Computed values

Crystal & Symmetry & System & Functional & Remark & Result \\
\hline
the reaction RhCl(PF3)2* → Rh(PF3)2* + Cl* on Rh(111) precovered with 2.5 Cl per nm² & - & 1.57 nm² cell & rev-vdW-DF2 & - & Rh-Cl separation at the saddle point for the dissociating bond 2.96 Å; TS imaginary mode frequency with a frozen slab (absolute value) 15 cm⁻¹; total net Bader charge of the adsorbed species in the TS geometry -0.38 e; ΔE$_{ZPE}$‡ for the forward reaction -0.01 eV \\
clean Si(001)-(2×1) & - & reaction GeH3CH3(g) → GeH2CH3* + H* (dissociative adsorption) at the two atoms of one dimer (bare Si and bare Si), 2.36 nm² surface cell & HSE06-D3(BJ)//r2SCAN+rVV10 & r2SCAN+rVV10 missed its lab check on barriers & activation barrier from the adsorbed state 0.32 eV; apparent activation energy (TS relative to the separated reactants) -0.41 eV; reverse activation barrier E$_{a}$(rev) 2.15 eV \\
SiCl$_{2}$SiCl$_{3}$ adsorbed on the (010) surface of ScSi with mixed Sc/Si termination (lattice parameters c < a < b) & - & - & RPBE//rev-vdW-DF2 & the same calculation in rev-vdW-DF2 missed its lab check; a bond is so stretched that an adsorbate may be little more than its pieces & formation energy taking HCl(g), SiH$_{4}$(g) and H$_{2}$(g) as reference states -4.90 eV \\
amorphous InGaZnO4 of low density (5.53 g/cm³) & - & O atom (bonded to 2 In, 1 Ga and 1 Zn; to 1 In, 1 Ga and 1 Zn without the defect; 3.95 Å from the defect) at an O vacancy holding one H (charge -1; as H on metal; the missing O was bonded to 1 Ga and 2 Zn; nearest metals Ga at 1.8 Å, Zn at 2.1 Å, Zn at 2.6 Å, In at 2.9 Å and Ga at 3.1 Å) & HSE06 on r2SCAN geometries & such values missed their lab check; a learned potential made the glass; the structure isn't a minimum in HSE06; it may ionize in a larger cell; metals trap two of the electrons, and in HSE06 such forms are almost never as stable as charge +1; includes a lasting rearrangement of the glass & ¹⁷O quadrupolar coupling constant C_Q 3.99 MHz \\
amorphous In-Ga mixed oxide with a molar In-to-Ga ratio of 3:1 & - & Ga atom (bonded to 4 O at 1.82 to 1.84 Å), quenched, defect-free, sample ID 3 & r2SCAN with semicore states & such values missed their lab check; a learned potential made the glass & ⁷¹Ga C_Q 15.4 MHz \\
polar dissociation of gaseous Si(CF$_{3}$)$_{3}$ under electron impact (positive ion: rearranged Si(CF$_{3}$)$_{2}$⁺, negative ion: CF$_{3}$⁻) & - & - & ωB97M-V//ωB97X-D3(BJ) & not checked against measurements & thermodynamic threshold energy at 0 K 8.28 eV \\
vitreous CaMgSi$_{2}$O$_{6}$ & - & reaction Si-O + H2O → Si-OH + H-O of one molecule with one Si-O bond, for cleavage of one typical Si–O bond of length 1.59 Å, Si center bound to 4 O, departing O bound to 1 Si and 2 Ca, angles at O of 129° and 130° to the bond & r2SCAN+rVV10 & a learned potential made the glass; other bonds change too; the attacked bond doesn't fully break & ZPE correction to the reaction energy (from the gas-phase molecule and pristine glass) 0.15 eV \\
the reaction Ni(acac)* → Ni* + acac* on Si-terminated NiSi2(111) & - & acac: acetylacetonate & harmonic transition-state theory on RPBE//rev-vdW-DF2 & the barrier may be far too high, as the path may not begin at the reactant's lowest pose; an earlier saddle may be higher & 200 °C forward rate constant, log10(k/s⁻¹) 10.3; 300 °C forward rate constant, log10(k/s⁻¹) 11.0; 400 °C forward rate constant, log10(k/s⁻¹) 11.5; log10 of the reverse rate constant in s⁻¹ at 300 °C, per site at unit coverages 9.7 \\
the gas-phase dissociative electron attachment e⁻ + ZrCl3(NHMe) → ZrCl3⁻ + NHMe & - & - & CCSD(T)//ωB97X-D3(BJ) & not checked against measurements; a ground state's spin is unsure & thermodynamic threshold energy at 0 K 2.66 eV \\
A-type La$_{2}$O$_{3}$ & - & v$_\text{O}$–v$_\text{O}$ pair, charge -3, spin 3/2, on the O site with 4 La at a mean 2.39 Å and the O site with 4 La at a mean 2.39 Å, about C2h symmetry, nucleus: O with 4 La at 2.33 to 2.44 Å, 4.6 Å from the atom with the most spin, mean of 4 alike & r2SCAN on HSE06 geometries & the ground state is unsure & spin density integrated over the atom's Voronoi cell 0.039 electrons \\
product complex of the gas-phase ligand exchange Co(CH2CHCH2)(CO)3 + SiH3N(CH3)2 → Co(N(CH3)2)(CO)3 + SiH3CH2CHCH2 & - & 2S+1 = 1 & ωB97X-D3(BJ) & - & cobalt–carbon distance for the bond that the reaction cleaves 2.11 Å; MBO(Co–C) for the bond broken during the reaction 1.13; silicon–nitrogen distance for the bond that the reaction cleaves 2.57 Å; MBO(Si–N) for the bond broken during the reaction 0.15; Co–N distance (bond formed in the reaction) 1.98 Å; Mayer bond order of the new Co–N bond made by the reaction 0.69 \\
loss of one H atom from adsorbed CH$_{2}$CH$_{2}$CHC to the Ru(0001) surface, leaving CHCH$_{2}$CHC* and H* & - & - & optB88-vdW//rev-vdW-DF2 & not checked against measurements & ΔE$_{r}$ (each adsorbed species calculated separately) -0.22 eV \\
the reaction CH3CO* → CH2CO* + H* on Ir(211) & - & - & r2SCAN+rVV10//rev-vdW-DF2 & not checked against measurements & ΔE$_{r}$ (each adsorbed species calculated separately) 0.00 eV \\
cubic Al & Fm$\bar{3}$m & F-H complex (off-center substitutional F at the Al site, interstitial H), 2.15 Å pair in a 108-site cell, first shells of 3 Al for F and 3 Al for H, 1 host atom common to both & DFT (r2SCAN) & - & relaxation volume difference ΔΩ$_{rel}$ (pair minus sum of isolated defects) -0.5 Å^3; greatest distance moved by a host atom 0.19 Å; q$_{Bader}$(F) -1.04 e; closest F-Al contact 1.93 Å; F off-site displacement 1.61 Å; q$_{Bader}$(H) -0.99 e \\
a-HfO$_{2}$ (6.7 OH/nm²) & - & reaction MoCl5 → MoCl4* + Cl*, 1.19 nm² supercell & r2SCAN+rVV10 & one patch of a glass that a learned potential made; other bonds change too & d$_{TS}$(Mo–O) of the bond formed in the reaction 1.74 Å; d$_{TS}$(Cl–Hf) of the bond formed in the reaction 3.58 Å; d$_{TS}$(Mo–Cl) of the bond cleaved in the reaction 2.70 Å; lower limit of the transition-state imaginary frequency 43 cm⁻¹; zero-point correction to the TS energy referenced to the separated reactants 0.04 eV \\
dissociation of gas-phase InBr$_{3}$(C$_{2}$H$_{4}$)⁺ into InBr$_{2}$(C$_{2}$H$_{4}$)⁺ and Br & - & - & ωB97M-V//ωB97X-D3(BJ) & not checked against measurements & fragmentation energy at 0 K 0.75 eV \\
wurtzite Al0.75Sc0.25N with Ca on 2.08% of the cation sites and Hf on 2.08% of the cation sites & - & stress-free, one quasi-random Al34Sc12HfCaN48 cell, uniform polarization reversal through the layered hexagonal structure & DFT (r2SCAN) & not checked against measurements & ferroelectric switching barrier 125.8 meV per formula unit; energy of the switched state relative to the initial state, with the dopant sites unchanged 10.0 meV per formula unit; P$_{sp}$ (half the switching charge along c) 114.8 μC/cm2 \\
a-Si$_{3}$N$_{4}$ surface bearing 4.3 NH$_{2}$ groups and 4.3 NH groups per nm² & - & reaction [CH3O3S]* + Ru(tmm)(CO)3 → [CH3O3S]Ru(tmm)(CO)2* + CO (Ru(tmm)(CO)3 = tricarbonyl(trimethylenemethane)ruthenium) at a full inhibitor layer of methanesulfonic acid (bound by MeSO3H + NH2* → CH3SO3* + NH3; 3.4 per nm²), 1.16 nm² supercell & ωB97M-V//r2SCAN+rVV10 & not checked against measurements; its edge-sharing tetrahedra may be unusually reactive; one patch of a glass that a learned potential made; the slab has a lower form & reaction energy to the adsorbed products, relative to the separated reactants 0.68 eV; overall energy change of reaction from isolated reactants to isolated products 0.83 eV \\
amorphous oxide with a metal composition of In:Ga:Zn = 2:1:3 & - & Zn atom (bonded to 5 O; 2.94 Å from the defect) at an O vacancy (charge +2; the missing O was bonded to 2 In, 1 Ga and 1 Zn; nearest metals In at 2.4 Å, In at 2.5 Å, Zn at 2.6 Å, Ga at 2.8 Å and Zn at 2.9 Å) & DFT (r2SCAN) & not checked against measurements; a learned potential made the glass; without the cell's charged background, about 0.2 eV higher per unit of positive charge; with the core hole its sign may differ & Zn 1s binding energy shift without final-state effects, relative to the Zn average in the defect-free film -0.21 eV; initial-state contribution to the Zn 1s binding energy shift, referenced to the same atom with no defect present 0.08 eV \\
vacancy-compensated Sc-doped Pca2₁ ZrO$_{2}$, Sc on 6.25% of cation sites and vacancies on 1.56% of O sites & - & (001) film, -3% epitaxial strain, one Zr$_{30}$Sc$_{2}$O$_{63}$ SQS supercell & r2SCAN+rVV10 & not checked against measurements & mean static relative permittivity at constant strain 23.1; static relative permittivity ε$_{r}$ along the film normal at constant strain 27.2; mean electronic dielectric constant 5.02; static dielectric constant along the long a axis at fixed strain 19.3; static dielectric constant along b at fixed strain 22.8; clamped static relative permittivity along the polar axis c 27.2 \\
isolated neutral Cu–Cu atom pair & - & pair energy minus the sum of the isolated-atom energies, lowest state found & scalar-relativistic PBE0 & not checked against measurements & pair potential V(r) at r = 1.2 Å 33.14 eV; pair potential V(r) at r = 1.3 Å 19.94 eV; pair potential V(r) at r = 1.4 Å 11.56 eV; pair potential V(r) at r = 1.5 Å 6.307 eV; pair potential V(r) at r = 1.6 Å 2.999 eV; pair potential V(r) at r = 1.8 Å -0.367 eV \\
methylated amorphous SiO2 (a model of SiOCH), with 2.8 Si-CH3 and 1.4 OH per nm² & - & inhibitor layer of HCOOH (bound by HCOOH + OH* → CHO2* + H2O), 1.45 nm² cell & optB88-vdW//r2SCAN+rVV10 & r2SCAN+rVV10 missed its lab check on layers' densities and losses; one patch of a glass that a learned potential made; the slab may have a lower form & differential adsorption reaction energy per molecule, 0 → 0.7 molecules/nm² (negative = exothermic) 0.05 eV \\
the gas-phase dissociation AlMe2(OCH2CF3) → AlMe2 + OCH2CF3 & - & - & B2GP-PLYP-D3(BJ)//ωB97X-D3(BJ) & not checked against measurements & bond dissociation energy (BDE) at 0 K 5.21 eV \\
the reaction Al(CH3CH(CH2)CH3)2Cl* → Al(CH3CH(CH2)CH3)Cl* + CH3CH(CH2)CH3* on Al/Ir-terminated IrAl(110) & - & - & RPBE//rev-vdW-DF2 & this method puts whole depositions too far uphill; an adsorbate has partly split & ΔE$_{r}$ (each adsorbed species calculated separately) -0.77 eV \\
fcc Ca & Fm-3m & - & r2SCAN + Boltzmann transport with electron-phonon scattering & - & intrinsic (phonon-limited) resistivity ρ at 295 K 6.03 μΩ·cm; electron mean free path λ at 295 K, from the ρλ product and the phonon-limited resistivity 21.1 nm \\
Ti at the bcc Mo Σ13 (510)[001] symmetric tilt boundary & - & most stable site, solute coverage of 1 atom per 0.76 nm² & DFT (r2SCAN) & - & smallest Ti-Mo spacing around the Ti solute 2.93 Å; Q$_{Bader}$(Ti solute) 1.26 e; V$_{Vor}$(Ti solute) 19.4 Å^3 \\
monoclinic Al$_{7}$BN$_{8}$ & Cm & Zr$_\text{Al}$, ordered compound, not a random alloy, Wyckoff site 4b, 4 × N at d$_{avg}$ = 1.90 Å & DFT (r2SCAN) & the spin is unsure & number of unpaired electrons (q = +1) 0.0; number of unpaired electrons (q = 0) 1; number of unpaired electrons (q = -1) 0.0; Zr site-projected magnetic moment inside the PAW augmentation sphere, defect charge 0 0.27 Bohr magnetons \\
otherwise H-capped (2×2) AlN(0001) bearing adatoms of nitrogen & - & reaction Cl* → Cl(g) (desorption of a radical) at a surface Al atom, 1.00 nm² surface cell & rev-vdW-DF2//r2SCAN+rVV10 & not checked against measurements & desorption energy 5.50 eV \\
dissociation equilibrium [In(C$_{3}$H$_{3}$O$_{4}$)(H$_{2}$O)$_{5}$]²⁺ ⇄ H⁺ + [In(C$_{3}$H$_{2}$O$_{4}$)(H$_{2}$O)$_{4}$]⁺ + H$_{2}$O in aqueous medium & - & ligand, in any protonation state: malonate & LC-ωPBE-D3(BJ)/SMD//B3LYP-D4 with no outer waters and a literature proton hydration energy & the same calculation in ωB97M-V/SMD missed its lab check; the method's mean absolute error on like measurements is 4.1 log units & acid dissociation exponent at 25 °C -0.5 \\
oxygen vacancy in 1:3:6 amorphous In-Ga-Zn oxide (In:Ga:Zn cation ratio) & - & E$_{F}$ = E$_{CBM}$, μ = ½E(O$_{2}$) & DFT (r2SCAN) & a learned potential made the glass; not checked against measurements; some of its traps are shallow in r2SCAN, and may ionise in a larger cell & standard deviation of the defect formation energy across sites (q = 0) 0.27 eV \\
oxygen vacancy near the a-Al$_{2}$O$_{3}$/a-InGaZn$_{4}$O$_{7}$ interface & - & a-Al$_{2}$O$_{3}$ side, 3.9 Å from interface 2, site with 4 Al nearest neighbors & TASK & one site in one model; one charge is only metastable; the same calculation in HSE06 missed its lab check & E$_{t}$ − E$_{v}$ (+1/0), a-InGaZn$_{4}$O$_{7}$ 2.90 eV \\
amorphous form of AlOF & - & reaction Al* + 3 F* + 2 CH4(g) → Al vacancy + AlF(CH3)2(g) + 2 HF(g) at a top Al atom (originally bonded to 4 F and 2 O), with surface reconstruction, 1.39 nm² surface cell & rev-vdW-DF2//r2SCAN+rVV10 & r2SCAN+rVV10 missed its lab check on which materials etch; one site of one small amorphous model & overall ΔE per removed atom 8.30 eV \\